Simulation summary

crystal & space group & case & theory & remark & result \\
\hline
wurtzite AlN & P63mc & Ag on Al's site, charge -1, spin 1/2, about C3v symmetry, nucleus: Al with 4 N at 1.89 to 1.91 Å, 7.09 Å from the atom with the most spin & r2SCAN on HSE06 geometries & - & ²⁷Al C$_{Q}$ 1.33 MHz; net spin within the atom's Voronoi cell 0.004 electrons \\
α-Al$_{2}$O$_{3}$ & - & complex formed by a Si atom occupying an Al lattice site and a Zr atom occupying an Al lattice site (Si$_{Al}$–Zr$_{Al}$), charge -1, spin 1/2, about C1 symmetry, nucleus: Al with 6 O at 1.73 to 2.03 Å, 2.89 Å from the atom with the most spin & DFT-HSE06 & this charge is never the stable one & ²⁷Al C$_{Q}$ -10.8 MHz; η$_{Q}$ 0.51; net spin within the atom's Voronoi cell 0.005 electrons; atomic s spin population ρ$_{s}$ (PAW sphere) 0.003 electrons; N$_{p}$↑ − N$_{p}$↓ in the atom's PAW sphere 0.001 electrons; d-projected spin magnetization within the atom's PAW sphere 0.002 electrons \\